Q: What does DFT-LDA give for a sheet of MoSSe (remark: without LO-TO splitting)?
A: The top optical phonon is 446 cm⁻¹.

Task: estimate the DFT-LDA result for the Hf-Zn compound HfZn (Pm-3m, cubic) (remark: without LO-TO splitting).
Answer: top optical phonon 170 cm⁻¹